At the r²SCAN level, intermetallic Zr4CdGa in I422 shows a lowest optical phonon at the zone centre (negative if imaginary) of 92.16 cm⁻¹.
According to PET-OMat-S (machine-learned potential), intermetallic Ti3FeAl4 in P4/mmm (at the lattice parameters of Mn3FeAl4) (remark: doubtful: it relaxed to a cell whose proportions differ from the given one's by over 8%) has a lowest optical phonon at the zone centre (negative if imaginary) of 134.9 cm⁻¹.
According to HSE06, intermetallic TiPd4 in I4/m has a lowest optical phonon at the zone centre (negative if imaginary) of 109.6 cm⁻¹.
At the MACE-MPA-0 (machine-learned potential) level, monoclinic Cu2GeS3 shows a lowest optical phonon at the zone centre (negative if imaginary) of 61.24 cm⁻¹.
According to r²SCAN, ordered In0.2Ga0.8P in I-4m2 has a lowest optical phonon at the zone centre (negative if imaginary) of 65.86 cm⁻¹, a mean lattice thermal conductivity at 300 K of 47.37 W/(m K), a lattice thermal conductivity across the c axis at 300 K of 55.53 W/(m K) and a mean lattice thermal conductivity at 300 K with a single isotope of each element of 49.91 W/(m K).
According to GGA-PBEsol, intermetallic NbMo5 in Cmmm has a lowest optical phonon at the zone centre (negative if imaginary) of 147.9 cm⁻¹.
According to LDA, PbGe2SeTe2 in P3m1 has a lowest optical phonon at the zone centre (negative if imaginary) of 50.89 cm⁻¹.
According to r²SCAN, ordered Hg0.5Cd0.5Se0.25Te0.75 in Fmm2 has a lowest optical phonon at the zone centre (negative if imaginary) of 20.97 cm⁻¹, a mean lattice thermal conductivity at 300 K of 1.014 W/(m K) and a mean lattice thermal conductivity at 300 K with a single isotope of each element of 1.016 W/(m K).
At the GGA-PBEsol level, Cr2InB2 in Cmmm shows a lowest optical phonon at the zone centre (negative if imaginary) of 114.4 cm⁻¹.
At the GGA-PBEsol level, MgGa2SiN4 in I-42m (biaxial ε_∥ = -3%, (001) plane) shows a lowest optical phonon at the zone centre (negative if imaginary) of 208.6 cm⁻¹, a mean lattice thermal conductivity at 300 K of 91.42 W/(m K), a lattice thermal conductivity across the c axis at 300 K of 93.80 W/(m K), a lattice thermal conductivity along the c axis at 300 K of 86.68 W/(m K) and a mean lattice thermal conductivity at 300 K with a single isotope of each element of 98.22 W/(m K).
According to GGA-PBEsol, NiAsS in Pmn2_1 has a lowest optical phonon at the zone centre (negative if imaginary) of 121.9 cm⁻¹, an electron-phonon coupling constant λ of 0.389 and an electrons' mean free path at 300 K of 5.805 nm.
At the GGA-PBEsol level, magnesium vanadium nitride (MgVN2) in R-3m shows a lowest optical phonon at the zone centre (negative if imaginary) of 132.8 cm⁻¹.